Mn-decorated Σ7(321)/[-111] STGB in bcc-Mo, substituted for Mo, areal solute concentration 1.08 atoms/nm²
functional: DFT-PBEsol
remark: the functionals differ on the solute's moment
m_Mn, magnetic moment of the Mn solute: 1.16 μ_B

Mn at the Σ9 (221)[1-10] symmetric tilt grain boundary in fcc Rh, substituting for Rh, 2.31 solute atoms per nm²
functional: DFT (LDA)
m_Mn, magnetic moment of the Mn solute: 2.88 μ_B

Mn at the Σ5 (001) twist grain boundary in fcc Ir, substituting for Ir, 1.35 solute atoms per nm²
functional: DFT-PBEsol
m_Mn, magnetic moment of the Mn solute: 3.26 μ_B